First-principles data

We ran HISS on C on Si's site near the interface of SiO2 on the polar faces of 4H-SiC (5.2 Å into the amorphous SiO2 from interface 2, the C face, (000-1), of 4H-SiC against SiO2, at a site bonded to 4 O) (remark: one site in one model; shallow levels aren't counted) and found that its favored charge state with the Fermi energy at the 4H-SiC VBM is 1 e and its stable charge q for a Fermi energy at the 4H-SiC conduction-band edge is 0.00 e.
When the C interstitial near the Al2O3/4H-SiC(0001) interface (0.5 Å from interface 2 on the amorphous Al2O3 side, C face (000-1) of 4H-SiC, q = +2: 1 C + 3 Si bonds, q = -4: 2 Al + 1 C + 1 Si bonds) is calculated with HISS (remark: one site in one model; shallow levels aren't counted; includes a wider rearrangement of the stack; involves a charge that breaks a bond of the interface's own; the defect moves or rebonds away from this site; its depth differs with its charge), the favored charge state with the Fermi energy at the 4H-SiC VBM is 2 e and the stable charge q for a Fermi energy at the 4H-SiC conduction-band edge is -4 e.